DFT results

r2SCAN predicts that trigonal hafnium zirconium nitride (HfZr2N3) (P-3m1) has a volume of 11.9 Å^3/atom.